Task: estimate the r2SCAN ΔSCF on r2SCAN+rVV10 geometries result for a C atom (in C6H18N3Zr; bonded to 3 H and N; one of 6 alike) of the adsorbed product of the step Ge-H* + Zr(NMe2)4 → Ge-Zr(NMe2)3* + HNMe2 on Ge(100)-(2×1), with one H on each dimer atom (coverage 0.78 per nm²) (remark: its lab check passed, but had no case like this; the product may have lower forms).
Answer: C 1s core ionization energy (relative to the vacuum level of the surface with no adsorbate, calibrated using one experimental peak) 290.95 eV

Q: What does DFT (PBEsol) give for Sn substituting for W at a ⟨100⟩ edge dislocation in W (wolfram) (space group Im-3m) (b = ⟨100⟩, line direction ⟨011⟩, slip plane (011), defect spacing of 8.9 Å along the line) (remark: the same calculation in r2SCAN missed its lab check)?
A: The binding energy to the dislocation (positive = attractive) is 1.80 eV.

Task: estimate the LAK on r2SCAN geometries result for an O atom (bonded to 2 Ga and 1 Zn at 1.84 to 1.94 Å) in amorphous gallium zinc oxide with an atomic Ga:Zn ratio of 1:2 (pristine structure from quench run 5) (remark: such values missed their lab check; a learned potential made the glass).
Answer: ¹⁷O NMR quadrupolar coupling parameter C_Q 4.65 MHz

Task: estimate the HSE06 on r2SCAN geometries result for an O atom (bonded to 1 In and 2 Ga; 3.69 Å from the defect) at interstitial H (charge +1; as a hydroxyl; nearest metals Ga at 2.4 Å, Ga at 2.7 Å, Ga at 2.7 Å, Ga at 3.4 Å and In at 3.5 Å) in a-InGaZnO (In:Ga:Zn = 2:3:1) (remark: such values missed their lab check; a learned potential made the glass; the sign means little, as η is near 1).
Answer: ¹⁷O NMR quadrupolar coupling parameter C_Q 4.50 MHz

Task: estimate the rev-vdW-DF2 result for the band of the symmetric Ru-C stretch of CH bonded to two C and Ru (one mode per cell) at the reacting site after the step RuCp2 → Ru(C5H5)* + C5H5* on uncovered (111) face of copper (slab model with a cell area of 0.9 nm²) (remark: not checked against measurements; the product may have lower forms).
Answer: absolute IR intensity A per cell (E-field perpendicular to the surface) 2.0 km/mol

Q: What does DFT (PBEsol) give for Al diffusion along the (21-31) twin boundary in hcp Ru (remark: the same calculation in r2SCAN missed its lab check)?
A: The Al–V pair migration energy along [-12-1-3] (Ru sites) is 1.93 eV, the migration barrier of the pair of substitutional Al and a vacancy on Ru sites (in the plane, perpendicular to [-12-1-3]) is 1.93 eV, the barrier to aluminum migration by an interstitial or interstitialcy mechanism along [-12-1-3] is 1.60 eV and the migration barrier of the Al interstitial or interstitialcy (in the plane, perpendicular to [-12-1-3]) is 2.07 eV.

Q: What does HSE06 at r2SCAN's lattice give for interstitial H in zinc-blende ZnS (space group F-43m) (charge +1, C3v symmetry, local vibrational mode: the 2nd highest of 4 found about its light atoms, a bend or wag of H across its bond to S, 2-fold degenerate)?
A: The ω_harm (64-site cell, 1 k-point) is 405 cm⁻¹.

Task: estimate the PBEsol ΔSCF on r2SCAN geometries result for a Ga vacancy neighboring S substituting for P in GaP (gallium monophosphide) (charge -2, atom: P with 3 Ga at 2.31 to 2.32 Å, 2.1 Å from the defect) (remark: such values missed their lab check, which had only other elements; one k-point can split like atoms by about 0.3 eV).
Answer: E_B(P 2p) − E_B(P 2p, perfect crystal) -1.29 eV

Task: estimate the HISS result for a Si dangling bond (backed by three Si) near the interface of HfSiO4 on Si(001) (0.6 Å into the Si from interface 1, the upper (001) face of Si against HfSiO4, total charge +1, reaction: Si-H + H in a bond of the channel → bare Si + H2) (remark: one path at one site in one model; the H2 is bound to the site; the same calculation in HSE06 missed its lab check).
Answer: barrier height for the reverse reaction 0.58 eV

Q: What does DFT (PBEsol) give for the band of the Ge-O stretch of OH bonded to Ge (one mode per cell) at the reacting site after the step H2O(g) → OH* + H* (at neighbouring atoms of two dimers in one row (bare Ge and bare Ge)) on clean Si(001)-2×1 (2.4 nm² cell) (remark: the product may have lower forms)?
A: The harmonic vibrational frequency is 622 cm⁻¹.

Q: What does ωB97M-V/SMD//B3LYP-D4 give for acidic Si-O hydrolysis of SiF₃-OHf(OH)₃ (Hf silicate cluster) with H₃O⁺(aq) (microsolvated by 3 extra waters, 1 mol/L etchant, associative route) (remark: this method missed its lab check; includes the metal's uptake of water; the metal may hold too few waters; forms with a further bridge, which can be much lower, were left out)?
A: The electronic energy of the pre-reaction complex with respect to the separated reactants is -142.2 kJ mol⁻¹, the TS1 electronic energy relative to infinitely separated reactants (Si-O bond forming, H transferring) is -113.3 kJ mol⁻¹, the electronic energy of the first intermediate (adduct) relative to the separated reactants is -134.4 kJ mol⁻¹, the second-step (2 H transfers) transition-state electronic energy relative to the reactants at infinite separation is -91.5 kJ mol⁻¹, the electronic energy of the adduct intermediate IM2 with respect to the separated reactants is -125.7 kJ mol⁻¹ and the electronic energy of TS3 (Si-O bond cleavage) relative to the separated reactants is -94.1 kJ mol⁻¹.

Task: estimate the RPBE//rev-vdW-DF2 result for the reaction Al(EtCp)Cl2* → Al(EtCp)Cl* + Cl* on Al-terminated NiAl(100) (remark: an adsorbate's ring lies on the surface, and has nearly left its metal).
Answer: E_a from the adsorbed reactant 0.39 eV